C2/c ZrMo2O8(001) on I-42d CuInSe2(110) by r²SCAN+rVV10 -> work of separation per unit area 0.627 J/m2, shortest interatomic distance across the interface 2.21 Å, interfacial dipole energy 0.113 eV
fcc Cu(110) deposited on cubic InAs(110) by r²SCAN+rVV10 -> shortest interatomic distance across the interface 2.45 Å, interfacial dipole energy 0.216 eV
β-Ga2O3/β-Al0.75Ga1.25O3 (substrate: β-Ga2O3(001)) by a dielectric-dependent hybrid + SOC (remark: this method failed a lab check: barrier for holes) -> valence-band edge of the first layer above that of the second layer 0.0398 eV
Br in Cu by r2SCAN -> change in stacking fault energy per unit solute concentration -8.72 mJ/m² per at.%, SFE of the solute-free matrix 51.1 mJ/m², volume change per solute atom 11.8 Å³
Rh(100)/monolayer PdSe2 junction by r²SCAN+rVV10 with HSE06 band edges (remark: the sheet didn't stay whole; this method failed a lab check: a barrier's change between two contacts, against spectra) -> Schottky barrier Φ_n 0.937 eV, Schottky barrier Φ_p 1.31 eV
AlSb/In0.375Al0.625As0.1875Sb0.8125 (substrate: In0.3125Ga0.6875Sb(001)) by HSE06 + SOC -> conduction-band edge of the second layer above that of the first layer -0.227 eV, valence-band edge of the first layer above that of the second layer -0.0761 eV, theoretical band gap E_g of the first layer 1.41 eV, theoretical band gap E_g of the second layer 1.10 eV
MgSe/ZnSe0.75Te0.25 on CdS(001) by HSE06 + SOC -> conduction-band edge of the second layer above that of the first layer -0.391 eV, valence-band edge of the first layer above that of the second layer -1.29 eV, theoretical band gap E_g of the first layer 3.53 eV, theoretical band gap E_g of the second layer 1.85 eV
P63mc CdS(10-10) on P-3m1 La2O3(01-11) by r²SCAN+rVV10 -> work of separation per unit area 0.733 J/m2, shortest interatomic distance across the interface 2.18 Å, interfacial dipole energy 1.56 eV
film of tetragonal MoSi2(001) on rhombohedral SrZrN2(10-14) by r²SCAN+rVV10 with HSE06 band edges (remark: this method failed a lab check: a barrier's change between two metals on one substrate) -> Schottky barrier Φ_n 0.00383 eV, Schottky barrier Φ_p 1.14 eV
Fm-3m Pd(110) on I-42d ZnSnAs2(110) by r²SCAN+rVV10 with HSE06 band edges (remark: this method failed a lab check: a barrier's change between two metals on one substrate) -> Schottky barrier Φ_n 0.312 eV, Schottky barrier Φ_p 0.331 eV
2H-AgAlO2(10-10) deposited on rhombohedral CuFeO2(01-12) by r²SCAN+rVV10 -> work of separation per unit area 1.22 J/m2, shortest interatomic distance across the interface 2.03 Å, interfacial dipole energy -0.356 eV
PbO/ZrS2 heterobilayer by r²SCAN+rVV10 (remark: unreliable, as it has next to no gap) -> interface binding energy 13.1 meV Å⁻², separation between the two sheets 3.41 Å, interface dipole potential step -0.575 eV
SbI3/antimonene heterobilayer by r²SCAN+rVV10 with HSE06 band edges -> conduction-band edge of the top layer above that of the bottom layer -0.596 eV
monolayer InSe on AuIn2(111) by r²SCAN+rVV10 with HSE06 band edges (remark: this method failed a lab check: a barrier's change between two contacts, against spectra) -> Schottky barrier Φ_n 0.199 eV, Schottky barrier Φ_p 2.21 eV
tetragonal AgAuF4(100) deposited on hexagonal ZnO(11-20) by r²SCAN+rVV10 -> work of separation per unit area 0.874 J/m2, shortest interatomic distance across the interface 2.06 Å, interfacial dipole energy 0.255 eV
film of fcc Cu(111) on orthorhombic Ca2SnO4(010) by r²SCAN+rVV10 with HSE06 band edges (remark: this method failed a lab check: a barrier's change between two metals on one substrate) -> Schottky barrier Φ_n 1.77 eV, Schottky barrier Φ_p 2.71 eV
Mo0.25W0.75Te2/HfSeS heterobilayer by r²SCAN+rVV10 with HSE06 band edges (remark: unreliable, as it has next to no gap) -> conduction-band edge of the top layer above that of the bottom layer 1.04 eV
Pd(111) on top of YAlO3(001) (orthorhombic perovskite structure) by r²SCAN+rVV10 -> separation between the metal and substrate slabs 1.95 Å
orthorhombic BaSiO3(001) deposited on rhombohedral LaCuO2(11-20) by r²SCAN+rVV10 -> work of separation per unit area 0.734 J/m2, shortest interatomic distance across the interface 2.53 Å, interfacial dipole energy -0.449 eV
film of orthorhombic YSi(001) on perovskite YScO3(001) by r²SCAN+rVV10 with HSE06 band edges (remark: this method failed a lab check: a barrier's change between two metals on one substrate) -> Schottky barrier Φ_n 2.33 eV, Schottky barrier Φ_p 3.97 eV
Zr on AlAs(001) by r²SCAN with HSE06 band edges (remark: this method failed a lab check: a barrier's change between two contacts on one III–V crystal; this method failed a lab check: a barrier's change between two nitrides or other such compounds on Si or Ge) -> Schottky barrier Φ_n 0.373 eV, Schottky barrier Φ_p 1.62 eV
P-6m2 WC(10-10) on Fm-3m VN(100) by r²SCAN+rVV10 -> work of separation per unit area 3.87 J/m2, shortest interatomic distance across the interface 2.17 Å, contact potential 1.64 eV
R-3c Ga2O3(01-12) on F-43m ZnS(110) by r²SCAN+rVV10 -> work of separation per unit area 0.545 J/m2, shortest interatomic distance across the interface 2.00 Å, interfacial dipole energy -0.857 eV
orthorhombic PtSi(101) deposited on MAX-phase Zr2InN(0001) by r²SCAN+rVV10 -> work of separation per unit area 4.32 J/m2, shortest interatomic distance across the interface 2.61 Å, contact potential 0.469 eV
film of tetragonal MoSi2(001) on cubic InP(110) by r²SCAN+rVV10 with HSE06 band edges (remark: this method failed a lab check: a barrier's change between two metals on one substrate) -> Schottky barrier Φ_n 0.311 eV, Schottky barrier Φ_p 1.07 eV
Fm-3m Al(100) on Fm-3m SrO(100) by r²SCAN+rVV10 with HSE06 band edges (remark: this method failed a lab check: a barrier's change between two metals on one substrate) -> Schottky barrier Φ_n 1.50 eV, Schottky barrier Φ_p 3.27 eV
Mg1 O4 Sc2 (#62) by r2SCAN -> r2SCAN work of adhesion to Ag(111) 0.44 J/m2
β′-TaRu(111) deposited on rock-salt KF(100) by r²SCAN+rVV10 (remark: this method failed a lab check: work of separation) -> work of separation per unit area 0.940 J/m2
WGe2/SiGe(001) interface by r²SCAN with HSE06 band edges -> Schottky barrier Φ_n 0.661 eV, Schottky barrier Φ_p 0.374 eV
Si0.28125Ge0.71875/Si0.4375Ge0.5625 (substrate: Si0.75Ge0.25(110)) by HSE06 + SOC -> conduction-band edge of the second layer above that of the first layer -0.0396 eV, valence-band edge of the first layer above that of the second layer 0.170 eV, theoretical band gap E_g of the first layer 0.685 eV, theoretical band gap E_g of the second layer 0.815 eV
P4/mbm Mo3B2(100) on Pnma ThS2(100) by r²SCAN+rVV10 with HSE06 band edges (remark: this method failed a lab check: a barrier's change between two metals on one substrate) -> Schottky barrier Φ_n 0.00600 eV, Schottky barrier Φ_p 1.64 eV
fcc Al(110) deposited on orthorhombic KNbO3(010) by r²SCAN+rVV10 -> shortest interatomic distance across the interface 1.75 Å, interfacial dipole energy 0.0406 eV